At the optB88-vdW level, cubic perovskite CsCdF3 (Pm-3m) (remark: doubtful) shows a reciprocal of the direction-averaged inverse hole effective mass of 1.041 m0. At the PBEsol level, ordered Mg0.5Zn0.5O (P-4m2) ((100) plane strained biaxially by -1.6%) shows a reciprocal of the direction-averaged inverse hole effective mass of 0.824 m0, an isotropic shear modulus μ (Hill approximation) of 40.06 GPa, a Hill Young's modulus EH of 109.8 GPa, an elastic strain energy of 4.567 meV atom⁻¹ and a direction-averaged in-plane stress σip (positive for tension) of -3.390 GPa.